Simulation summary

- silicon telluride (Si$_{2}$Te$_{3}$) (P1, triclinic): HSE06 computed minimum direct band gap 2.14 eV, computed electronic band gap E$_{g}$ with SOC included 1.89 eV; vs expt.: Si2Te3 (P-31c): band gap 2.2 eV